Simulation summary

r2SCAN+rVV10 on r2SCAN geometries predicts that the recoil ejection of NH from the surface of AlN(10-10), with one F on each top Al and one H on each top N (kick along the outward normal to the group NH as a whole, which has 3 N-Al bonds to the surface and whose N lies 1.60 Å below the highest atom, 0.93 nm² cell at 0 K) (remark: not checked against measurements) has an E_removal (neutral NH to infinite separation, unrelaxed) of 8.21 eV. r2SCAN+rVV10 on r2SCAN geometries gives the recoil ejection of Al from the surface of bare α-Al2O3(1-102) (kick along the outward normal to the Al atom, which has 5 Al-O bonds to the surface and lies 0.41 Å below the highest atom, 1.22 nm² cell at 0 K) (remark: not checked against measurements) a ΔE for removal of neutral Al to infinity (all atoms frozen) of 16.04 eV. PBEsol on r2SCAN geometries predicts that the recoil ejection of Cl from the surface of α-quartz SiO2(0001) with 9.7 geminal silanols per nm², then modified (OH replaced by Cl: 0.7 per nm²) (kick along the outward normal to the Cl atom, which has 1 Cl-Si bond to the surface and is outermost, 1.44 nm² cell at 0 K) (remark: not checked against measurements) has a ΔE for removal of neutral Cl to infinity (all atoms frozen) of 5.33 eV. PBEsol on r2SCAN geometries gives the recoil ejection of F from the surface of surface obtained by adding 2.8 F atoms per nm² to the bare (100) face of TiN (kick along the outward normal to the F atom, which has 1 F-Ti bond to the surface and is outermost, 0.71 nm² cell at 0 K) (remark: not checked against measurements) a ΔE for removal of neutral F to infinity (all atoms frozen) of 6.26 eV. RPBE on r2SCAN geometries gives the recoil ejection of As from the surface of clean (110) surface of In0.5Ga0.5As (kick along the outward normal to the As atom, which has 2 As-In and 1 As-Ga bonds to the surface and is outermost, 1.46 nm² cell at 0 K) (remark: not checked against measurements) a ΔE for removal of neutral As to infinity (all atoms frozen) of 4.52 eV. PBEsol on r2SCAN geometries gives the recoil ejection of Se from the surface of WSe2 in the monolayer limit (kick 25° from the outward normal at a random open azimuth to the Se atom, which has 3 Se-W bonds to the surface and is outermost, 1.51 nm² cell at 0 K) (remark: not checked against measurements) a ΔE for removal of neutral Se to infinity (all atoms frozen) of 6.37 eV. HSE06 on r2SCAN geometries gives the recoil ejection of GeCl from the surface of Cl-Ge(100)(2×1) with one Ge-Cl bond on each dimer atom (kick along the outward normal to the group GeCl as a whole, which has 3 Ge-Ge bonds to the surface and whose Ge lies 2.03 Å below the highest atom, 1.28 nm² cell at 0 K) (remark: the same calculation in r2SCAN missed its lab check on differences between elements' cohesive energies) an E_removal (neutral GeCl to infinite separation, unrelaxed) of 4.87 eV. HSE06 on r2SCAN geometries predicts that the recoil ejection of Cl from the surface of Si(111), with one H on each top Si atom, then modified (added HCl: 2.6 per nm²) (kick along the outward normal to the Cl atom, which has 1 Cl-Si bond to the surface and is outermost, 1.15 nm² cell at 0 K) (remark: the same calculation in r2SCAN missed its lab check on differences between elements' cohesive energies) has a ΔE for removal of neutral Cl to infinity (all atoms frozen) of 4.42 eV. PBEsol on r2SCAN geometries gives the recoil ejection of H from the surface of β-Si3N4(0001) with 6.0 Si-H and 6.0 NH per nm² (kick along the outward normal to the H atom, which has 1 H-Si bond to the surface and is outermost, 1.50 nm² cell at 0 K) (remark: not checked against measurements) a ΔE for removal of neutral H to infinity (all atoms frozen) of 4.07 eV. DFT-r2SCAN gives the recoil ejection of H from the surface of clean Ru(0001) + 5.3 H/nm² (kick along the outward normal to the H atom, which has 3 H-Ru bonds to the surface and is outermost, 0.76 nm² cell at 0 K) (remark: this method missed its lab check on differences between elements' cohesive energies) a ΔE for removal of neutral H to infinity (all atoms frozen) of 2.94 eV. HSE06 on r2SCAN geometries gives the recoil ejection of HfF from the surface of initially bare monoclinic HfO2(-111), then modified (O replaced by 2 F: 0.8 per nm²) (kick along the outward normal to the group HfF as a whole with ligands that it shared with its neighbours, which has 5 Hf-O, 1 Hf-F and 1 F-Hf bonds to the surface and whose Hf lies 1.23 Å below the highest atom, 1.31 nm² cell at 0 K) (remark: not checked against measurements) an E_removal (neutral HfF to infinite separation, unrelaxed) of 21.83 eV. PBEsol on r2SCAN geometries gives the recoil ejection of O from the surface of initially bare W(110), then modified (added O: 7.1 per nm²) (kick along the outward normal to the O atom, which has 3 O-W bonds to the surface and is outermost, 0.85 nm² cell at 0 K) (remark: the same calculation in r2SCAN missed its lab check on differences between elements' cohesive energies) a ΔE for removal of neutral O to infinity (all atoms frozen) of 7.93 eV. r2SCAN+rVV10 on r2SCAN geometries predicts that the recoil ejection of Cl from the surface of Si0.5Ge0.5(100)-2×1 passivated with one chlorine atom per dimer atom (kick 50° from the outward normal at a random open azimuth to the Cl atom, which has 1 Cl-Ge bond to the surface and is outermost, 1.22 nm² cell at 0 K) (remark: not checked against measurements) has a ΔE for removal of neutral Cl to infinity (all atoms frozen) of 3.67 eV. r2SCAN+rVV10 on r2SCAN geometries predicts that the recoil ejection of CH from the surface of diamond(111), with one H on each top C atom (kick along the outward normal to the group CH as a whole, which has 3 C-C bonds to the surface and whose C lies 1.10 Å below the highest atom, 0.88 nm² cell at 0 K) (remark: the same calculation in r2SCAN missed its lab check on differences between elements' cohesive energies) has an E_removal (neutral CH to infinite separation, unrelaxed) of 11.97 eV. r2SCAN+rVV10 on r2SCAN geometries predicts that the recoil ejection of O from the surface of monolayer of MoS2, then modified (S replaced by O: 0.7 per nm²) (kick along the outward normal to the O atom, which has 3 O-Mo bonds to the surface and lies 0.54 Å below the highest atom, 1.40 nm² cell at 0 K) (remark: not checked against measurements) has a ΔE for removal of neutral O to infinity (all atoms frozen) of 7.15 eV. PBEsol on r2SCAN geometries predicts that the recoil ejection of Cl from the surface of clean Mo(110) + 3.6 Cl/nm² (kick along the outward normal to the Cl atom, which has 3 Cl-Mo bonds to the surface and is outermost, 0.84 nm² cell at 0 K) (remark: the same calculation in r2SCAN missed its lab check on differences between elements' cohesive energies) has a ΔE for removal of neutral Cl to infinity (all atoms frozen) of 4.80 eV. DFT-r2SCAN gives the recoil ejection of F from the surface of clean Cu(111) + 1.5 F/nm² (kick along the outward normal to the F atom, which has 3 F-Cu bonds to the surface and is outermost, 0.66 nm² cell at 0 K) (remark: this method missed its lab check on differences between elements' cohesive energies) a ΔE for removal of neutral F to infinity (all atoms frozen) of 4.15 eV. r2SCAN+rVV10 on r2SCAN geometries predicts that the recoil ejection of P from the surface of clean (110) surface of GaP (kick along the outward normal to the P atom, which has 3 P-Ga bonds to the surface and lies 0.01 Å below the highest atom, 1.25 nm² cell at 0 K) (remark: not checked against measurements) has a ΔE for removal of neutral P to infinity (all atoms frozen) of 6.42 eV. RPBE on r2SCAN geometries predicts that the recoil ejection of N from the surface of clean (10-10) surface of GaN (kick 50° from the outward normal at a random open azimuth to the N atom, which has 3 N-Ga bonds to the surface and is outermost, 0.99 nm² cell at 0 K) (remark: not checked against measurements) has a ΔE for removal of neutral N to infinity (all atoms frozen) of 6.42 eV. r2SCAN+rVV10 on r2SCAN geometries predicts that the recoil ejection of F from the surface of fluorinated monoclinic ZrO2(001), with 7.5 bridging F per nm² (kick along the outward normal to the F atom, which has 2 F-Zr bonds to the surface and is outermost, 1.07 nm² cell at 0 K) (remark: not checked against measurements) has a ΔE for removal of neutral F to infinity (all atoms frozen) of 7.11 eV. DFT-r2SCAN predicts that the recoil ejection of Pd from the surface of clean (110) surface of palladium (kick along the outward normal to the Pd atom, which has 7 Pd-Pd bonds to the surface and is outermost, 0.86 nm² cell at 0 K) (remark: this method missed its lab check on differences between elements' cohesive energies; r2SCAN probably overstates the slab's magnetism) has a ΔE for removal of neutral Pd to infinity (all atoms frozen) of 4.57 eV.